Calculated properties

With PBEsol+SOC, we obtain for the (0001) surface of rhombohedral Bi (R-3m) (11.6 Å film) a workfunction of 3.88 eV. When Bi (R-3m) is measured, the work function is 4.22 eV (photoelectric). Calculations on CoFe (11$\bar{2}$0) (No. 187) (t$_{film}$ = 6.2 Å) with PBE yield a workfunction of 4.23 eV. Calculations on the (10-10) surface of hcp Cd (P63/mmc) (15.2 Å film) with PBEsol yield a workfunction of 4.09 eV. Measurements on Cd (P63/mmc) find a work function of 4.04 eV (mean of literature values). Calculations on RuNiSi$_4$ (101) (No. 123) (t$_{film}$ = 12.8 Å) with PBE yield a workfunction of 4.96 eV. Calculations on a sheet of HfSnSeS3 with PBEsol yield a workfunction of 6.29 eV. With r2SCAN, we obtain for Y$_2$AlSi$_2$ (100) (No. 71) (t$_{film}$ = 6.1 Å) a workfunction of 3.66 eV. Calculations on the (110) surface of rock-salt HfC (Fm-3m) (9.7 Å film) with LDA yield a workfunction of 3.83 eV. In the lab, HfC (Fm-3m) shows a work function of 4 eV. With PBEsol, we obtain for the (010) surface of CaPtGa (Pnma) (8.8 Å film) a workfunction of 3.62 eV. Calculations on the (010) surface of Sn2Si2Ge3C (Cm) (7.8 Å film) with PBEsol yield a workfunction of 4.27 eV. With PBEsol, we obtain for HfTiN$_2$ (110) (No. 123) (t$_{film}$ = 6.6 Å) a workfunction of 2.52 eV. With vdW-DF-cx, we obtain for the (110) surface of Ru2ZnGe (P4/mmm) (6.3 Å film) a workfunction of 4.85 eV. With r2SCAN+D3(BJ), we obtain for a sheet of NbSnS4 (P2/m) (4 layers) a workfunction of 5.81 eV. Calculations on the (001) surface of CrB-type CaSi (Cmcm) (13.5 Å film) with r2SCAN yield a workfunction of 3.33 eV. Calculations on GaAl$_2$N$_3$ (11$\bar{2}$0) (No. 164) (t$_{film}$ = 4.4 Å) with PBEsol+D3 yield a workfunction of 4.51 eV. Calculations on the (101) surface of L10 NiFe (P4/mmm) (10.1 Å film) with r2SCAN yield a workfunction of 4.97 eV. With PBEsol, we obtain for PTaC$_2$ (11$\bar{2}$0) (No. 160) (t$_{film}$ = 9.1 Å) a workfunction of 3.81 eV.